Simulation summary

- FeAl2F9 (space group P-3m1): PBE total magnetic moment per atom 0.42 Bohr magnetons per atom
- Mn2Fe2PtNi5 (space group P4mm): PBEsol total magnetic moment per atom 1.60 Bohr magnetons per atom
- Ni3TeO6 (space group R3), -2% biaxial strain in the (0001) plane: SCAN total magnetic moment per atom 0.20 Bohr magnetons per atom
- TiBiAl2O6 (space group R3), with the lattice vectors of TiBiFe2O6: WC total magnetic moment per atom 0.10 Bohr magnetons per atom
- AgCoAsO4 (space group P21/c): PBE+U total magnetic moment per atom 0.00 Bohr magnetons per atom
- V2Cl3Br3, two-dimensional crystal: PBE total magnetic moment per atom 0.50 Bohr magnetons per atom
- Co3Cu2 (space group P-3m1), +3.6% uniaxial strain along [0001], other dimensions held: PBEsol total magnetic moment per atom 0.94 Bohr magnetons per atom
- VSnSe2S2 (space group P3m1), -4.5% uniaxial deformation along [1-100]: optB88-vdW total magnetic moment per atom 0.18 Bohr magnetons per atom